Simulation summary

crystal, system, functional, remark, thermochemical threshold energy at 0 K [eV]
the gas-phase ion-pair formation e⁻ + AsCl2(OtBu) → AsCl2⁻ + OtBu⁺ (rearranged) + e⁻, -, B2GP-PLYP-D3(BJ)//ωB97X-D3(BJ), not checked against measurements; a ground state's spin is unsure, 7.32
the gas-phase dissociative electron attachment e⁻ + SiF3I → SiF2I⁻ + F, -, B2GP-PLYP-D3(BJ)//ωB97X-D3(BJ), not checked against measurements, 3.86
gas-phase dissociative electron attachment e⁻ + Ir(EtCp)(cod) → Ir(EtCp)⁻ + cod, "cod: 1,5-cyclooctadiene", PBE0-D3(BJ)//ωB97X-D3(BJ), not checked against measurements, 4.28
electron-impact dissociative attachment of CoBr₃ gas forming CoBr₂ and Br⁻, -, B2GP-PLYP-D3(BJ)//ωB97X-D3(BJ), not checked against measurements, -1.93
gas-phase ion-pair formation e⁻ + GaMe(SMe) → GaMe⁺ + SMe⁻ + e⁻, -, PBE0-D3(BJ)//ωB97X-D3(BJ), not checked against measurements, 7.92
gas-phase ion-pair formation e⁻ + PhCF3 → C7H4F3⁺ (SMILES FC(F)(F)c1[c]cccc1) + H⁻ + e⁻, parent molecule: trifluoromethylbenzene, B2GP-PLYP-D3(BJ)//ωB97X-D3(BJ), not checked against measurements, 13.05
the gas-phase dissociative ionization e⁻ + GeCl3(O2CH) → GeCl3 + O2CH⁺ (rearranged) + 2 e⁻, -, PBE0-D3(BJ)//ωB97X-D3(BJ), not checked against measurements, 11.22
gas-phase dissociative ionization e⁻ + MoCl3(NCMe) → MoCl3 + MeCN⁺ + 2 e⁻, NCMe: acetonitrile, ωB97M-V//ωB97X-D3(BJ), not checked against measurements, 12.63
gas-phase dissociative ionization e⁻ + 4-FC6H4NH2 → C6H4F⁺ (SMILES Fc1cc[c]cc1) + NH2 + 2 e⁻, parent molecule: 4-fluoroaniline, r2SCAN-D4//ωB97X-D3(BJ), -, 12.75
gas-phase ion-pair dissociation e⁻ + MoO₂HCl → Mo(O)HCl⁺ (rearranged) + O⁻ + e⁻, -, B2GP-PLYP-D3(BJ)//ωB97X-D3(BJ), not checked against measurements, 13.94
the gas-phase dissociative electron attachment e⁻ + SnH2(py) → SnH2⁻ + pyridine, py: pyridine, r2SCAN-D4//ωB97X-D3(BJ), not checked against measurements, -0.34
O⁺ fragment ion production via e⁻ + Zr(O)H₂ → ZrH₂ + O⁺ + 2e⁻ in the gas phase, -, r2SCAN-D4//ωB97X-D3(BJ), not checked against measurements, 21.54
gas-phase dissociative ionization e⁻ + SiH3(dmp) → SiH3⁺ + dmp + 2 e⁻, dmp: 3-dimethylaminopropyl, r2SCAN-D4//ωB97X-D3(BJ), not checked against measurements, 11.65
the gas-phase dissociative electron attachment e⁻ + Cu(acac)(CNMe) → Cu(CNMe)⁻ (as loosely held pieces) + acac, "CNMe: methyl isocyanide, acac: acetylacetonato", PBE0-D3(BJ)//ωB97X-D3(BJ), not checked against measurements, 3.54
the gas-phase ion-pair formation e⁻ + AsS2 → AsS⁺ + S⁻ + e⁻, -, ωB97M-V//ωB97X-D3(BJ), not checked against measurements, 8.24
the gas-phase dissociative electron attachment e⁻ + TiCl(OMe)3 → TiCl(OMe)2⁻ + OCH3, -, ωB97M-V//ωB97X-D3(BJ), not checked against measurements; a ground state's spin is unsure, 3.18